Computed values

Calculations on orthorhombic Zn<sub>2</sub>Sr<sub>2</sub>Si<sub>3</sub> (space group #63) with r2SCAN meta-GGA yield a unscreened plasma energy of free electrons of 2.44 eV, a least unscreened plasma energy over polarisations of 1.38 eV, a lowest plasmon of 13.43 eV, a sunlight absorbed by an opaque piece of 49 %, a daylight through a 10 nm film of 21 % and a width of hyperbolic range of 0.26 eV.

Calculations on cubic InZnY<sub>2</sub> (space group #225) with r2SCAN meta-GGA yield a unscreened plasma energy of free electrons of 3.42 eV, a lowest plasmon of 12.56 eV, a sunlight absorbed by an opaque piece of 45 %, a daylight through a 10 nm film of 21 % and a mean interband ε2 from 800 to 2500 nm of 23.

Calculations on tetragonal NbZr<sub>2</sub>Mg (space group #123) with r2SCAN meta-GGA yield a mean interband ε2 from 800 to 2500 nm of 37.

Calculations on C6H18Cl3InO3S3 (space group P-1) with r²SCAN+rVV10 shifted to the HSE06 gap yield an onset of direct absorption at 1 per μm of 5.61 eV, a computed onset above band gap of 0.06 eV, an onset of direct absorption at 10 per μm of 6.38 eV, a direct absorption at 589 nm of 0.00 per μm and an efficiency of an ideal solar cell 0.5 μm thick by direct absorption of 0.0 %.